Computed values

Calculations on the reaction Zn* + 2 F* + 2 HCOOH(g) → Zn vacancy + Zn(HCOO)2(g) + 2 HF(g) at a top Zn atom (originally bonded to 5 F) on ZnF2(110) (1.65 nm² cell) with rev-vdW-DF2//r2SCAN+rVV10 (remark: r2SCAN+rVV10 missed its lab check on which materials etch) yield an overall reaction energy per atom removed of 2.75 eV.